LAK run on ScZr2Al6 (P6/mmm) (remark: doubtful: it includes the strain energy of another functional's geometry) finished: formation energy from the elements = -0.5 eV atom⁻¹
PBEsol+SOC run on ordered NbSe1.5Te0.5 (P-6m2) finished: density of states N(E) averaged over approximately EF ± 0.4 eV = 0.807 states/eV per atom
r2SCAN+SOC run on TiIrGe (P-6m2), -0.75% uniaxial strain along [0001] finished: density of states N(E) averaged over approximately EF ± 0.2 eV = 0.619 states/eV per atom, average Fermi velocity = 4.440 10⁵ m/s, elastic strain energy = 0.855 meV per atom, uniaxial stress (+ tensile, − compressive) = -2.546 GPa
r2SCAN+rVV10+SOC run on K2CaCdSb2 (P-4m2) (remark: doubtful) finished: harmonic average of the effective mass of holes over crystal directions = 0.340 m_0
DFT-PBEsol run on MgY3N (Pm-3m) finished: direction-averaged ωp = 2.634 eV, ρ × λ (directional average) = 20.41 10⁻¹⁶ Ω m², VRH Poisson's ratio = 0.230, longitudinal wave velocity of the polycrystalline aggregate = 5.668 km/s, S-wave velocity of the polycrystalline material = 3.357 km/s, θD from elastic constants = 392.5 K
DFT-PBEsol run on Be3ZnS2Se2 (R3m), -1.5% equibiaxial strain in (0001) finished: elastic strain energy = 4.272 meV per atom, average in-plane normal stress (+ tensile, − compressive) = -2.781 GPa
WC run on Ir2CdAl (P4/mmm) finished: density of states N(E) averaged over approximately EF ± 0.2 eV = 0.353 states/eV per atom, average Fermi velocity = 6.842 10⁵ m/s
RS-DDH run on K3ScBr6 (C2/m) finished: calculated smallest direct gap = 6.307 eV
vdW-DF3-opt2 run on GaInNAs (Pmn21) finished: density of states N(E) averaged over approximately EF ± 0.4 eV = 0.035 states/eV per atom
DFT-r2SCAN run on Ta8Al (I4/mmm), -0.5% equibiaxial strain in (001) finished: a = 9.631 Å, c lattice constant = 3.449 Å, ρ_calc = 15.31 g/cc, avg. NN distance rNN = 2.834 Å, shortest bond length from Al to its first coordination sphere = 2.832 Å, longest Al bond length in the first coordination shell = 2.832 Å
MACE-MPA-0 (machine-learned potential) run on ordered PbSnS1.5Se0.5 (R-3m), under uniaxial strain of -4.5% in the [0001] direction finished: elastic strain energy = 5.530 meV per atom, uniaxial stress (+ tensile, − compressive) = -1.369 GPa
DFT-r2SCAN run on Ta3MoV2C6 (P4mm) finished: ρ_calc = 10.85 g/cc, avg. NN distance rNN = 2.100 Å, a = 3.091 Å, c lattice constant = 13.02 Å, average nearest-neighbor distance at the 6-coordinate Mo site = 2.182 Å
DFT-r2SCAN run on ordered Li0.5K0.5AlS2 (I-4) finished: calculated smallest direct gap = 4.210 eV
DFT-HSE06 run on Ta3Sc2Zn (P4/mmm) finished: formation energy from the elements = 0.2 eV atom⁻¹
DFT-HSE06 run on Sc2SnS4 (C2/m) finished: effective mass of electrons = 0.39 m_0
DFT-PBEsol run on CdBePH (P3m1) finished: calculated VBM–CBM gap = 0.0 eV
MACE-MPA-0+D3(BJ) (machine-learned potential) run on ordered RbTa0.5Nb0.5O3 (Amm2) finished: incompressibility = 107 GPa
TM run on VNbMoP3 (R3) (remark: doubtful: it includes the strain energy of another functional's geometry) finished: formation energy from the elements = -0.9 eV atom⁻¹
r2SCAN+D3(BJ) run on Nb5Ag (Cmmm), under uniaxial strain of +1.5% in the [100] direction finished: volume per atom = 18 Å3/atom
DFT-r2SCAN run on Sc3PdNi2 (P4/mmm) finished: volume per atom = 16 Å3/atom
OFR2 run on YHOSe (P21/m), -1.5% biaxial strain in the (001) plane finished: volume per atom = 16 Å3/atom
DFT-HSE06 run on HfWSi (P4/nmm) finished: calculated VBM–CBM gap = 0.0 eV
MS1 run on W4NiGaC2 (P-6m2) (remark: doubtful: the average over energy may be far from the value at the Fermi level itself, and can even change the other way) finished: density of states N(E) averaged over approximately EF ± 0.2 eV = 0.631 states/eV per atom
DFT-HSE06 run on Mn2Ge (I4/mmm) finished: net magnetic moment μ = 2.8 Bohr magnetons per atom